| Formula | Space group | System | Theory | Lattice thermal conductivity along c at 300 K by the Boltzmann equation in HSE06 [W/(m K)] |
|---|---|---|---|---|
| Na3TaNb2O6 | P-6m2 | temperature: 300 | HSE06 | 3.86 |